| compound | symmetry | method | magnetic moment [μ_B/atom] |
|---|---|---|---|
| BaIn₂Pd₂ | P4/nmm, tetragonal | PBEsol | 0.00 |
| filled skutterudite CeFe4P12 | Im-3 | r2SCAN | 0.00 |
| F₆Kr₂NaTa | Fm-3m, cubic | r2SCAN+rVV10 | 0.00 |
| CsFeP | P4/nmm, tetragonal | PBEsol | 0.00 |
| CaCu₂NaSb₄ | P4mm, tetragonal | PBEsol | 0.00 |
| Cs2BeMnCl6 | Fm-3m | r2SCAN+rVV10 | 0.00 |
| fergusonite YNbO4 | C2/c | HSE06 | 0.00 |
| Li₅Si | P6/mmm, hexagonal | r2SCAN | 0.00 |
| AlGe₂Y₂ | Immm, orthorhombic | r2SCAN | 0.00 |
| hexagonal antiperovskite Ba₃NSb | - | r2SCAN | 0.00 |
| SbBr₃ (antimony tribromide) | P6₃/mmc, hexagonal | r2SCAN+D4 | 0.00 |
| Bi₃LaO₄S₂ | Pm, monoclinic | PBEsol | 0.00 |